First-principles data

Crystal & System & Theory & Remark & Result \\
\hline
diffusion of subsurface B toward the Mo(100) surface & boron at 1.3 atoms/nm², resurfacing from the most favorable site at most 2.15 Å deep to the most favorable surface site & rev-vdW-DF2 + harmonic transition-state theory & not checked against measurements; a host atom moved far off its site; metastable, as a structure with a displaced host atom lies lower; the saddle leads to a state with a displaced host atom & log10 k (k in s⁻¹) at 200 °C 7.3; log10 k (k in s⁻¹) at 300 °C 8.4; log10 k (k in s⁻¹) at 400 °C 9.1 \\
GeS2 with an amorphous structure & reaction S-S + CH3OH → S-OCH3 + H-S of one molecule with one S-S bond, one 2.06 Å S–S bond picked for a low transition state, attacked S bonded to 1 S and 1 Ge, leaving S bonded to 1 S and 1 Ge at 100° to the bond & PBE0-D3(BJ) on r2SCAN+rVV10 geometries & a learned potential made the glass; the highest of 2 saddles; a higher saddle may lie on the way & computed E_LUMO − E_HOMO at Γ for the TS cell 2.88 eV \\
abstraction reaction Si(CH3)4 + F → Si(CH2)(CH3)3 + HF in the gas phase & - & PW6B95-D3(BJ)//ωB97X-D3(BJ) & - & enthalpy of reaction at 298 K -136.5 kJ/mol \\
interstitial O near the interface of amorphous La2O3 on amorphous SiO2 & 4.4 Å into the amorphous La2O3 from interface 1, bonded to 2 La + 1 Si at charge +2, bonded to 2 La + 1 Si at charge -2 & HSE06 hybrid DFT & one site in one model; shallow levels aren't counted; includes a wider rearrangement of the stack; the defect moves or rebonds away from this site; its depth differs with its charge & stable charge state at the a-La2O3 VBM 2 e; stable charge q with the Fermi energy at the amorphous La2O3 conduction-band edge -2 e \\